First-principles data

LaAu₂Zn₂ [I4/mmm] by PET-MAD-S 1.6 (machine-learned potential) -> bulk modulus B 90 GPa
Y2SbTe [R-3m] by HSE06 hybrid DFT -> electronic DOS in a window of about ±0.2 eV centered on the Fermi energy 0.347 states/eV per atom, Fermi velocity averaged over the Fermi surface 7.517 10⁵ m/s
MgZn₃Se₃Te [R3m] by PET-MAD-S 1.6 (machine-learned potential) -> volume 25.1 Å3/atom
LaSbO4 [C2/c], Bi substituting for La, 1 in 8 by DFT-LDA -> calculated width of the largest electronic gap close to EF 2.217 eV, calculated electronic gap between occupied and empty levels 2.217 eV
PuNiC₂(010) slab [Amm2], film thickness 4.5 Å by rVV10 -> net magnetic moment μ 1.37 Bohr magnetons per atom
HfTaSi(100) slab [P4/nmm], film thickness 11.3 Å by r2SCAN+SOC -> calculated Eg 0.00 eV
Co₂Cu₂Al(10-11) slab [R-3m], film thickness 4.4 Å by DFT (PBEsol) -> workfunction 4.44 eV
Zr₄NiGa [I422] by MACE-MPA-0 (machine-learned potential) -> bulk modulus B 101 GPa
BiSb₇O₁₂ [P1] by DFT (PBEsol) -> crystal density 6.573 g/cc, avg. NN distance rNN 2.048 angstrom, unit cell dimension a 5.601 angstrom, b-axis length 7.252 angstrom, cell length c 8.353 angstrom, average distance between Bi and its 5 nearest neighbours 2.336 angstrom
MAX-phase V₂GaC, Nb_Ga center, substitution level 1/8 by r2SCAN+SOC -> substitution energy E_sub 0.69 eV
BaSrO₂ [P-6m2], N_O center, substitution level 1/18 by DFT (PBEsol) -> calculated electronic gap between occupied and empty levels 0.502 eV
Ca3Pd2Ag [P4/mmm], (110) surface, 10.0 Å film by r2SCAN meta-GGA -> workfunction 2.89 eV
SnGe7S2Se4Te2 [I4mm] by PET-OMat-S (machine-learned potential) -> volume 24.6 Å3/atom
Ba₂Pd₄AuSn₃ [P-4m2] by MACE-MPA-0 (machine-learned potential) -> elastic stiffness coefficient c11 87.46 GPa, elastic stiffness coefficient c12 31.71 GPa, elastic stiffness coefficient c13 52.99 GPa, elastic stiffness coefficient c33 75.16 GPa, elastic stiffness coefficient c44 -51.77 GPa
SrFeCoSi₂(100) slab [I-4m2], film thickness 7.9 Å by PBEsol+DMFT -> calculated Eg 0.00 eV
Ta₂Mo₅C₃N₄ [P-6m2] by DFT-LDA (remark: doubtful: it includes the strain energy of another functional's geometry) -> heat of formation -0.58 eV per atom
VNi2Al [Fm-3m] by r2SCAN+SOC -> electronic DOS in a window of about ±0.4 eV centered on the Fermi energy 0.925 states/eV per atom
La₅PdCu₂ [Fmmm], La_Cu× center, 32-atom simulation cell by r2SCAN meta-GGA (remark: doubtful: the result may have an error that comes from the set-up or the analysis) -> average outward movement of the atoms coordinating the defect site 0.300 angstrom
LaPdCd(10-10) slab [P-62m], film thickness 6.6 Å by vdW-DF-cx (remark: doubtful: it includes the strain energy of another functional's geometry) -> E_surf 1.46 J/m^2
Co₆Al₅Ge(010) slab [Cmmm], film thickness 18.0 Å by r2SCAN meta-GGA (remark: doubtful) -> workfunction 4.84 eV
Sc₄PtPd₂Zn [R-3m] by r2SCAN+SOC -> electronic DOS in a window of about ±0.4 eV centered on the Fermi energy 0.651 states/eV per atom
Sc₃Ru₂PdIn₃(10-10) slab [P-62m], film thickness 6.6 Å by r2SCAN+SOC -> workfunction 3.67 eV
Sr₂Cu₂ZnO₂Se₂(100) slab [I4/mmm], film thickness 6.0 Å by r2SCAN meta-GGA -> E_surf 0.87 J/m^2
RbScTe₂ [R3m], S_Te center (site 2 of 2), substitution level 1/14 by vdW-DF3-opt1 (remark: doubtful: it includes the strain energy of another functional's geometry) -> substitution energy E_sub -0.95 eV
CaCu₄In [F-43m], Va_Ca× center, 24-atom simulation cell by r2SCAN+SOC -> electronic DOS in a window of about ±0.4 eV centered on the Fermi energy 0.463 states/eV per atom
Ca2CuAu [Cmmm] by SevenNet-0 (machine-learned potential) -> Hill-averaged shear modulus GH 18.47 GPa, isotropic Young's modulus in the Voigt–Reuss–Hill (VRH) scheme 48.74 GPa, elastic stiffness coefficient c11 66.73 GPa, elastic stiffness coefficient c12 33.26 GPa, elastic stiffness coefficient c13 34.88 GPa, elastic stiffness coefficient c33 64.70 GPa
VW₂(001) slab [I4/mmm], film thickness 18.5 Å by r2SCAN+rVV10+SOC -> E_surf 4.85 J/m^2
ScTa₂Ga₄ [I4/mmm] by MACE-MPA-0 (machine-learned potential) -> elastic stiffness coefficient c44 49.30 GPa, ν (Hill average) 0.290, longitudinal wave velocity of the polycrystalline aggregate 4.640 km s⁻¹, vt (polycrystal) 2.522 km s⁻¹, θD^el 324.4 K
Zr2Ti3CrN6 [Amm2], neutral Ti vacancy (site 3 of 3), 24-atom cell by PBEsol+DMFT -> maximum PM-phase persistent d-shell moment 2.432 μB, largest equal-time local magnetic moment of any d shell 2.851 μB
Fr₂MoCl₆ [Fm-3m], Va_Cl× center, 36-atom cell, chemical potentials of the pure elements by r2SCAN meta-GGA (remark: doubtful: the cells may differ in a second way, such as a distortion that only some of them made, so their differences needn't come from the stated change) -> formation energy E_f 1.65 eV
Hf₃Au₅ [P4/mmm] by MACE-MPA-0 (machine-learned potential) -> lowest optical phonon frequency at Γ (imaginary shown as negative) 43.20 cm^-1
TiZnGa, (11-20) film, about 8 Å thick, with aluminum in place of the outermost gallium by DFT (PBEsol) -> avg. NN distance rNN 2.559 angstrom, out-of-plane distance between the outermost atoms 6.665 angstrom, minimum distance d_min from a substitution site to any atom in the rest of the slab 2.503 angstrom